First-principles data

Crystal & System & Method & Remark & Lower limit of log₁₀[r_uptake(H-terminated Si)/r_uptake(SiO2)] at 250 °C & Upper bound on log₁₀[r_uptake(H-terminated Si)/r_uptake(SiO2)] at T = 250 °C \\
\hline
Si(100)-(2×1):H with one H per dimer atom versus amorphous SiO2 with 4.1 OH nm⁻² & initial uptake of Si2Cl6 after the inhibitor (dimethylamino)trimethylsilane (100 Pa; a full layer wherever it stays), precursor at 10 Pa & transition-state theory on HSE06-D3(BJ)//r²SCAN+rVV10 (no better than guessing on published processes) & r2SCAN+rVV10 missed its lab check on sticking probabilities; first steps on ideal surfaces, not a film's selectivity; one patch of a glass that a learned potential made; the limits are for a further step that takes 1 s or no time; the slab has a lower form; this approach missed its lab check on selectivity & 5.3 & 8.4 \\